DFT results

Formula	Symmetry	Method	Remark	Formation energy per atom [eV per atom]
Ba2Cu2STeSe	Cm	MS2	doubtful: it includes the strain energy of another functional's geometry	-1.19
MgPb3S4	C2/m	TM	doubtful: it includes the strain energy of another functional's geometry	-0.80
YCuZn	C2/m	r2SCAN	-	-0.35
Y4AlGaN6	C2/m	r2SCAN	-	-1.38
Ta3NbV6Al2	R3m	BEEF-vdW	-	-0.15
Mg3RhCu2	P4/mmm	optB88-vdW	-	-0.28
Co6ZnGaSn4	P6/mmm	optB86b-vdW	doubtful: it includes the strain energy of another functional's geometry	-0.06
HfTiCSb	P63mc	PBEsol	-	-0.79
HfTi3P2	I4mm	WC	doubtful: it includes the strain energy of another functional's geometry	-1.16
K4Na2PAs	P-6m2	r²SCAN+SOC	-	-0.46
LiScSSe	P3m1	LDA	doubtful: it includes the strain energy of another functional's geometry	-1.75
SnC2N2O2	P-1	r²SCAN+rVV10	-	-0.54